* amorphous oxide with a metal composition of In:Ga:Zn = 3:1:2, O atom (bonded to 2 In and 2 Ga; 3.58 Å from the defect) at an O vacancy holding two H (charge 0; as two H on metals; the missing O was bonded to 4 In; nearest metals In at 2.1 Å, In at 2.2 Å, In at 2.5 Å, In at 2.5 Å and Ga at 3.6 Å): r2SCAN (remark: such values missed their lab check; a learned potential made the glass) ¹⁷O quadrupole coupling C_Q (eQV_zz/h) 3.80 MHz, quadrupolar asymmetry 0.48
* a-GaZnO (Ga:Zn = 1:1), O atom (bonded to 2 Ga and 1 Zn; 2.88 Å from the defect) at an O vacancy holding one H (charge -1; as H on metal; the missing O was bonded to 2 Ga and 1 Zn; nearest metals Ga at 1.2 Å, Ga at 1.8 Å, Zn at 2.1 Å, Ga at 3.4 Å and Ga at 3.7 Å): HSE06 on r2SCAN geometries (remark: such values missed their lab check; a learned potential made the glass; metals trap two of the electrons) ¹⁷O quadrupole coupling C_Q (eQV_zz/h) 5.02 MHz
* amorphous In-Ga oxide (In:Ga = 2:1), O atom (bonded to 3 In and 1 Ga; 2.97 Å from the defect) at interstitial H (charge +1; as a hydroxyl; nearest metals In at 2.5 Å, In at 2.7 Å, Ga at 2.7 Å, In at 2.7 Å and In at 2.9 Å): r2SCAN (remark: such values missed their lab check; a learned potential made the glass) ¹⁷O quadrupole coupling C_Q (eQV_zz/h) -2.10 MHz, quadrupolar asymmetry 0.74
* amorphous In-Zn oxide (In:Zn = 2:1), O atom (bonded to 2 In and 2 Zn; 2.95 Å from the defect) at interstitial H (charge -1; as H on metal; nearest metals Zn at 1.7 Å, In at 1.9 Å, In at 2.7 Å, In at 3.1 Å and In at 3.2 Å): r2SCAN (remark: such values missed their lab check; a learned potential made the glass; usually not the lowest form at this charge) ¹⁷O quadrupole coupling C_Q (eQV_zz/h) 3.14 MHz, quadrupolar asymmetry 0.31
* amorphous oxide with a metal composition of In:Ga:Zn = 2:1:2, O atom (bonded to 1 In, 1 Ga and 1 Zn; 3.89 Å from the defect) at an O vacancy (charge 0; the missing O was bonded to 2 In and 2 Ga; nearest metals In at 1.9 Å, Ga at 2.1 Å, Ga at 2.2 Å, In at 2.4 Å and Zn at 2.9 Å): LAK on r2SCAN geometries (remark: such values missed their lab check; a learned potential made the glass; it may ionize in a larger cell) ¹⁷O quadrupole coupling C_Q (eQV_zz/h) 5.36 MHz
* a-InZnO (In:Zn = 5:1), O atom (bonded to 3 In at 2.13 to 2.21 Å), melt-quench model no. 4, without defects: r2SCAN (remark: such values missed their lab check; a learned potential made the glass) ¹⁷O quadrupole coupling C_Q (eQV_zz/h) -2.23 MHz, quadrupolar asymmetry 0.74
* a-InZnO (In:Zn = 1:5), O atom (bonded to 1 In and 3 Zn; 3.46 Å from the defect) at interstitial H (charge +1; as a hydroxyl; nearest metals Zn at 2.3 Å, Zn at 2.4 Å, Zn at 2.8 Å, Zn at 2.8 Å and Zn at 2.8 Å): LAK on r2SCAN geometries (remark: such values missed their lab check; a learned potential made the glass) ¹⁷O quadrupole coupling C_Q (eQV_zz/h) 1.39 MHz
* a-InGaO (In:Ga = 3:1), O atom (bonded to 3 In and 2 Ga at 2.00 to 2.59 Å), melt-quench model no. 7, without defects: HSE06 on r2SCAN geometries (remark: such values missed their lab check; a learned potential made the glass) ¹⁷O quadrupole coupling C_Q (eQV_zz/h) 2.36 MHz
* amorphous In-Ga-Zn oxide (In:Ga:Zn = 1:4:1), O atom (bonded to 3 Ga; 3.10 Å from the defect) (the higher in coupling of 2 such) at interstitial H (charge -1; as H on metal; nearest metals Ga at 1.7 Å, Ga at 1.8 Å, Ga at 2.6 Å, Zn at 2.7 Å and In at 3.1 Å): r2SCAN (remark: such values missed their lab check; a learned potential made the glass; usually not the lowest form at this charge) ¹⁷O quadrupole coupling C_Q (eQV_zz/h) 6.10 MHz, quadrupolar asymmetry 0.28
* amorphous oxide with a metal composition of In:Ga:Zn = 5:1:3, O atom (bonded to 3 In and 1 Zn; 3.57 Å from the defect) at interstitial H (charge -1; as H on metal; nearest metals In at 1.8 Å, In at 1.9 Å, Zn at 2.8 Å, Ga at 2.9 Å and Zn at 3.2 Å): HSE06 on r2SCAN geometries (remark: such values missed their lab check; a learned potential made the glass; usually not the lowest form at this charge) ¹⁷O quadrupole coupling C_Q (eQV_zz/h) 1.37 MHz
* a-GaZnO (Ga:Zn = 2:1), O atom (bonded to 2 Ga and 1 Zn at 1.83 to 1.94 Å), melt-quench model no. 6, without defects: HSE06 on r2SCAN geometries (remark: such values missed their lab check; a learned potential made the glass) ¹⁷O quadrupole coupling C_Q (eQV_zz/h) 5.85 MHz
* amorphous oxide with a metal composition of In:Ga:Zn = 3:1:1, O atom (bonded to 2 In and 1 Ga at 1.83 to 2.26 Å), melt-quench model no. 6, without defects: r2SCAN (remark: such values missed their lab check; a learned potential made the glass; the sign means little, as η is near 1) ¹⁷O quadrupole coupling C_Q (eQV_zz/h) 4.58 MHz, quadrupolar asymmetry 0.91
* amorphous oxide with a metal composition of In:Ga:Zn = 4:1:1, O atom (bonded to 3 In and 1 Ga; 3.37 Å from the defect) at an O vacancy (charge +2; the missing O was bonded to 3 In; nearest metals In at 2.3 Å, In at 2.4 Å, In at 2.8 Å, In at 3.6 Å and In at 3.6 Å): HSE06 on r2SCAN geometries (remark: such values missed their lab check; a learned potential made the glass; includes a lasting rearrangement of the glass; the sign means little, as η is near 1) ¹⁷O quadrupole coupling C_Q (eQV_zz/h) -3.97 MHz
* a-GaZnO (Ga:Zn = 5:1), O atom (bonded to 3 Ga; 3.86 Å from the defect) (the lower in coupling of 2 such) at an O vacancy (charge 0; the missing O was bonded to 3 Ga; nearest metals Ga at 1.5 Å, Ga at 1.7 Å, Ga at 2.9 Å, Ga at 3.0 Å and Zn at 3.5 Å): HSE06 on r2SCAN geometries (remark: such values missed their lab check; a learned potential made the glass) ¹⁷O quadrupole coupling C_Q (eQV_zz/h) 4.90 MHz
* amorphous In-Ga oxide (In:Ga = 1:5), O atom (bonded to 3 Ga at 1.88 to 1.98 Å), defect-free, quenched sample 7: HSE06 on r2SCAN geometries (remark: such values missed their lab check; a learned potential made the glass) ¹⁷O quadrupole coupling C_Q (eQV_zz/h) 4.19 MHz
* amorphous Ga2O3, O atom (bonded to 3 Ga; 2.86 Å from the defect) at interstitial H (charge -1; as H on metal; nearest metals Ga at 1.6 Å, Ga at 1.9 Å, Ga at 2.9 Å, Ga at 3.0 Å and Ga at 3.4 Å): HSE06 on r2SCAN geometries (remark: such values missed their lab check; a learned potential made the glass; usually not the lowest form at this charge; includes a lasting rearrangement of the glass) ¹⁷O quadrupole coupling C_Q (eQV_zz/h) 5.20 MHz
* amorphous oxide with a metal composition of In:Ga:Zn = 1:2:1, O atom (bonded to 1 In, 1 Ga and 2 Zn at 1.91 to 2.39 Å), melt-quench model no. 5, without defects: HSE06 on r2SCAN geometries (remark: such values missed their lab check; a learned potential made the glass) ¹⁷O quadrupole coupling C_Q (eQV_zz/h) 4.82 MHz
* amorphous In-Ga oxide (In:Ga = 1:1), O atom (neighbours Ga at 1.86 Å (which has 5 O), In at 2.07 Å (4 O), In at 2.16 Å (5 O); 2.78 Å from the defect) at an O vacancy (charge 0; the missing O was bonded to 3 In and 1 Ga; nearest metals Ga at 1.6 Å, In at 2.1 Å, In at 2.3 Å, In at 2.6 Å and In at 3.2 Å): r2SCAN (remark: such values missed their lab check; a learned potential made the glass) ¹⁷O quadrupole coupling C_Q (eQV_zz/h) 4.98 MHz, quadrupolar asymmetry 0.86
* a-GaZnO (Ga:Zn = 1:2), O atom (bonded to 4 Zn; 2.68 Å from the defect) at an O vacancy holding one H (charge -1; as H on metal; the missing O was bonded to 1 Ga and 3 Zn; nearest metals Zn at 1.3 Å, Ga at 1.7 Å, Zn at 2.0 Å, Zn at 2.1 Å and Zn at 3.2 Å): HSE06 on r2SCAN geometries (remark: such values missed their lab check; a learned potential made the glass; it may ionize in a larger cell; metals trap two of the electrons, and in HSE06 such forms are almost never as stable as charge +1) ¹⁷O quadrupole coupling C_Q (eQV_zz/h) 3.37 MHz
* amorphous In-Ga-Zn oxide (In:Ga:Zn = 2:3:1), O atom (bonded to 3 In and 1 Zn; 2.68 Å from the defect) at interstitial H (charge -1; as H on metal; nearest metals In at 1.8 Å, Ga at 1.9 Å, In at 2.5 Å, Zn at 2.6 Å and In at 3.2 Å): r2SCAN (remark: such values missed their lab check; a learned potential made the glass; usually not the lowest form at this charge) ¹⁷O quadrupole coupling C_Q (eQV_zz/h) -1.99 MHz, quadrupolar asymmetry 0.62
* amorphous Ga-Zn oxide (Ga:Zn = 1:5), O atom (bonded to 1 Ga and 2 Zn; 3.38 Å from the defect) at interstitial H (charge +1; as a hydroxyl; nearest metals Zn at 2.3 Å, Zn at 2.4 Å, Zn at 2.4 Å, Ga at 2.6 Å and Zn at 3.1 Å): LAK on r2SCAN geometries (remark: such values missed their lab check; a learned potential made the glass; includes a lasting rearrangement of the glass) ¹⁷O quadrupole coupling C_Q (eQV_zz/h) 4.25 MHz
* non-crystalline In2O3, O atom (bonded to 4 In; 3.12 Å from the defect) at an O vacancy holding one H (charge +1; as H on metal; the missing O was bonded to 4 In; nearest metals In at 2.0 Å, In at 2.3 Å, In at 2.4 Å, In at 2.8 Å and In at 4.0 Å): HSE06 on r2SCAN geometries (remark: such values missed their lab check; a learned potential made the glass) ¹⁷O quadrupole coupling C_Q (eQV_zz/h) 3.51 MHz
* amorphous oxide with a metal composition of In:Ga:Zn = 3:2:1, O atom (bonded to 1 In and 2 Ga; 2.78 Å from the defect) at interstitial H (charge -1; as H on metal; nearest metals Ga at 1.5 Å, In at 2.3 Å, Ga at 3.4 Å, Ga at 3.7 Å and Zn at 3.8 Å): LAK on r2SCAN geometries (remark: such values missed their lab check; a learned potential made the glass; usually not the lowest form at this charge; includes a lasting rearrangement of the glass) ¹⁷O quadrupole coupling C_Q (eQV_zz/h) 3.91 MHz
* amorphous InGaZnO4 of low density (5.24 g/cm³), O atom (bonded to 2 In and 1 Ga; 3.15 Å from the defect) at an O vacancy (charge +2; the missing O was bonded to 1 In and 2 Ga; nearest metals Ga at 2.0 Å, In at 2.6 Å, Zn at 2.8 Å, Ga at 2.8 Å and Ga at 3.2 Å): HSE06 on r2SCAN geometries (remark: such values missed their lab check; a learned potential made the glass; includes a lasting rearrangement of the glass) ¹⁷O quadrupole coupling C_Q (eQV_zz/h) 4.58 MHz
* amorphous In-Ga-Zn oxide (In:Ga:Zn = 10:1:1), O atom (bonded to 3 In and 1 Ga; 2.74 Å from the defect) at an O vacancy holding two H (charge +2; as one H on metal and a hydroxyl; the missing O was bonded to 2 Ga and 1 Zn; nearest metals Ga at 1.8 Å, Zn at 1.9 Å, Ga at 2.8 Å, Ga at 3.2 Å and In at 3.5 Å): r2SCAN (remark: such values missed their lab check; a learned potential made the glass) ¹⁷O quadrupole coupling C_Q (eQV_zz/h) -2.69 MHz, quadrupolar asymmetry 0.44